Calculated properties

Calculations on a Cr(Si) center in cubic NiSi2 (Fm-3m, No. 225) with r2SCAN meta-GGA yield a Cr Bader charge of 0.80 e, a magnetic moment on the Cr atom of 3.28 μ_B, a V_rel of -0.7 Å³, a closest Cr-Ni contact of 2.48 Å and a closest Cr-Si contact of 2.63 Å.
Calculations on vacancy-mediated Cr diffusion in hexagonal NNb (P-6m2, No. 187) (substitutional on the Nb site, paired with V_Nb) with r2SCAN meta-GGA yield a Bader charge on Cr at the saddle point of 1.15 e, a magnetic moment of Cr at the transition state of 2.58 μ_B, a relaxation volume ΔV_rel at the transition state of -4.0 Å³, a shortest Cr–N separation in the transition-state geometry of 2.13 Å and a shortest Cr–Nb separation in the transition-state geometry of 2.73 Å.
Calculations on a Cr(W) center in cubic NW (Pm-3m, No. 221) with r2SCAN meta-GGA yield a Cr Bader charge of 1.23 e, a magnetic moment on the Cr atom of 1.87 μ_B, a V_rel of -3.2 Å³ and a closest Cr-N contact of 2.03 Å.
With r2SCAN meta-GGA, we obtain for a Cr(Al) center in trigonal Al3Ni2 (P-3m1, No. 164) (lowest-energy inequivalent site) a Cr Bader charge of 0.59 e, a magnetic moment on the Cr atom of 3.20 μ_B, a V_rel of 1.6 Å³, a closest Cr-Ni contact of 2.48 Å and a closest Cr-Al contact of 2.70 Å.
With r2SCAN meta-GGA, we obtain for a Cr(i) center in cubic CZr (Fm-3m, No. 225) a Cr Bader charge of 0.93 e, a magnetic moment on the Cr atom of 0 μ_B, a V_rel of 19.6 Å³, a closest Cr-C contact of 1.90 Å and a closest Cr-Zr contact of 2.42 Å.
Calculations on Cr on Si's site in Ni2Si (Pnma) with r2SCAN meta-GGA yield a Cr Bader charge of 0.82 e, a magnetic moment on the Cr atom of 2.92 μ_B, a V_rel of 2.9 Å³, a closest Cr-Ni contact of 2.39 Å and a closest Cr-Si contact of 2.90 Å.